We ran PET-MAD-S 1.6 (machine-learned potential) on BaZnGa₃ (space group I4̄m2) and found that its elastic constant C44 is 42.94 GPa, its Poisson's ratio (Hill average) is 0.218, its longitudinal speed of sound in a polycrystal is 3.904 km/s, its transverse speed of sound in a polycrystal is 2.343 km/s and its elastic Debye temperature is 275.6 K.
When NaGeAs (space group P3m1) is calculated with PET-OMat-S (machine-learned potential), the elastic constant C44 is 10.37 GPa, the Poisson's ratio (Hill average) is 0.267, the longitudinal speed of sound in a polycrystal is 3.805 km/s, the transverse speed of sound in a polycrystal is 2.146 km/s and the elastic Debye temperature is 244.7 K.
We ran GGA-PBEsol on HfZn₃ (space group Pm3̄m) (at the lattice parameters of NbZn₃) and found that its elastic constant C44 is 105.5 GPa, its Poisson's ratio (Hill average) is 0.324, its longitudinal speed of sound in a polycrystal is 4.811 km/s, its transverse speed of sound in a polycrystal is 2.453 km/s and its elastic Debye temperature is 335.6 K.
When W₂RuCuAl₈ (space group P312) is calculated with MACE-MPA-0 (machine-learned potential), the elastic constant C44 is 67.46 GPa and the Poisson's ratio (Hill average) is 0.332.
We ran PET-OMat-S (machine-learned potential) on InB₄P₄Sb (space group I4̄) and found that its elastic constant C44 is 102.1 GPa, its Poisson's ratio (Hill average) is 0.205, its Vickers hardness (empirical estimate) is 12.85 GPa, its longitudinal speed of sound in a polycrystal is 7.213 km/s, its transverse speed of sound in a polycrystal is 4.391 km/s and its elastic Debye temperature is 583.1 K.
We ran SevenNet-0+D3(BJ) (machine-learned potential) on GeInSbSe (space group P3m1) and found that its elastic constant C44 is 4.84 GPa and its Poisson's ratio (Hill average) is 0.374.
We ran PET-OMAD-S (machine-learned potential) on KLiMgSe₂ (space group I4̄m2) and found that its elastic constant C44 is 3.68 GPa and its Poisson's ratio (Hill average) is 0.305.
We ran PET-MAD-S 1.6 (machine-learned potential) on Sr₂CdSe₂F₂ (space group P4̄m2) and found that its elastic constant C44 is 31.49 GPa, its Poisson's ratio (Hill average) is 0.273, its longitudinal speed of sound in a polycrystal is 4.234 km/s, its transverse speed of sound in a polycrystal is 2.366 km/s and its elastic Debye temperature is 278.3 K.
We ran MACE-MPA-0 (machine-learned potential) on CdCuOS (space group P4/nmm) and found that its elastic constant C44 is 7.69 GPa and its Poisson's ratio (Hill average) is 0.322.
When AgCu₃Al₂ (space group P3m1) is calculated with PET-OMat-S (machine-learned potential), the elastic constant C44 is 15.18 GPa, the Poisson's ratio (Hill average) is 0.419, the longitudinal speed of sound in a polycrystal is 4.424 km/s, the transverse speed of sound in a polycrystal is 1.651 km/s and the elastic Debye temperature is 230.9 K.
When CuAl₂BiSe₂ (space group I4̄m2) is calculated with PET-OMAD-S (machine-learned potential), the elastic constant C44 is 30.10 GPa, the Poisson's ratio (Hill average) is 0.336, the longitudinal speed of sound in a polycrystal is 3.979 km/s, the transverse speed of sound in a polycrystal is 1.977 km/s and the elastic Debye temperature is 227.6 K.
We ran Stillinger-Weber (force field) on Hg₄SSeTe₂ (space group P4̄2m) and found that its elastic constant C44 is 20.92 GPa, its highest zone-centre vibration of the computed cell is 322.7 cm⁻¹, its Poisson's ratio (Hill average) is 0.348, its longitudinal speed of sound in a polycrystal is 2.963 km/s, its transverse speed of sound in a polycrystal is 1.430 km/s and its elastic Debye temperature is 154.1 K.
We ran rigid-ion Morse (force field) on BaSr₃Sn₄O₁₂ (space group P4/mmm) and found that its elastic constant C44 is 89.96 GPa, its Poisson's ratio (Hill average) is 0.251, its longitudinal speed of sound in a polycrystal is 6.533 km/s, its transverse speed of sound in a polycrystal is 3.766 km/s and its elastic Debye temperature is 521.4 K.
When BaLaCoO₄ (space group I4mm) is calculated with MACE-MPA-0 (machine-learned potential), the elastic constant C44 is 47.73 GPa, the Poisson's ratio (Hill average) is 0.300, the longitudinal speed of sound in a polycrystal is 4.701 km/s, the transverse speed of sound in a polycrystal is 2.512 km/s and the elastic Debye temperature is 339.3 K.
When La₆BiAsO₁₂ (space group R3̄) is calculated with GGA-PBEsol, the elastic constant C44 is 38.95 GPa, the highest zone-centre vibration of the computed cell is 493.9 cm⁻¹, the Poisson's ratio (Hill average) is 0.354, the longitudinal speed of sound in a polycrystal is 5.177 km/s, the transverse speed of sound in a polycrystal is 2.463 km/s and the elastic Debye temperature is 320.8 K.
We ran PET-OMAD-S (machine-learned potential) on NaMg₂InSe₄ (space group I4̄2m) and found that its elastic constant C44 is 15.85 GPa, its Poisson's ratio (Hill average) is 0.380, its longitudinal speed of sound in a polycrystal is 3.726 km/s, its transverse speed of sound in a polycrystal is 1.637 km/s and its elastic Debye temperature is 181.0 K.
We ran PET-OMat-S (machine-learned potential) on Ni5InP (space group P4/mmm) and found that its elastic constant C44 is 69.26 GPa, its Poisson's ratio (Hill average) is 0.321, its longitudinal speed of sound in a polycrystal is 5.635 km/s, its transverse speed of sound in a polycrystal is 2.894 km/s and its elastic Debye temperature is 416.3 K.
We ran PET-OMat-S (machine-learned potential) on CaNiSiGe₂ (space group I4mm) and found that its elastic constant C44 is 41.57 GPa, its Poisson's ratio (Hill average) is 0.320, its longitudinal speed of sound in a polycrystal is 5.053 km/s, its transverse speed of sound in a polycrystal is 2.599 km/s and its elastic Debye temperature is 332.0 K.
When Ta₃Cu₂ (space group I4/mmm) is calculated with PET-OMat-S (machine-learned potential), the elastic constant C44 is 73.27 GPa, the Poisson's ratio (Hill average) is 0.353, the longitudinal speed of sound in a polycrystal is 4.214 km/s, the transverse speed of sound in a polycrystal is 2.008 km/s and the elastic Debye temperature is 267.5 K.
When Ti₃MoSi₂ (space group P3̄m1) is calculated with PET-OMat-S (machine-learned potential), the elastic constant C44 is 47.99 GPa, the Poisson's ratio (Hill average) is 0.330, the longitudinal speed of sound in a polycrystal is 6.628 km/s, the transverse speed of sound in a polycrystal is 3.338 km/s and the elastic Debye temperature is 453.2 K.
We ran MACE-MPA-0 (machine-learned potential) on Pb₄Cd₂SnTe₇ (space group R3m) and found that its elastic constant C44 is 17.38 GPa, its Poisson's ratio (Hill average) is 0.336, its longitudinal speed of sound in a polycrystal is 2.826 km/s, its transverse speed of sound in a polycrystal is 1.405 km/s and its elastic Debye temperature is 146.4 K.
When Sr₂PdH₄ (space group I4/mmm) is calculated with MACE-MPA-0 (machine-learned potential), the elastic constant C44 is 13.90 GPa, the Poisson's ratio (Hill average) is 0.282, the longitudinal speed of sound in a polycrystal is 3.809 km/s, the transverse speed of sound in a polycrystal is 2.099 km/s and the elastic Debye temperature is 280.8 K.
We ran GGA-PBEsol on GaAl₃N₂P₂ (space group P3m1) and found that its elastic constant C44 is 42.65 GPa, its Poisson's ratio (Hill average) is 0.304, its Vickers hardness (empirical estimate) is 7.764 GPa, its longitudinal speed of sound in a polycrystal is 7.475 km/s, its transverse speed of sound in a polycrystal is 3.965 km/s and its elastic Debye temperature is 531.7 K.
When TiCoAg (space group I4mm) is calculated with HSE12s, the elastic constant C44 is 90.14 GPa and the Poisson's ratio (Hill average) is 0.277.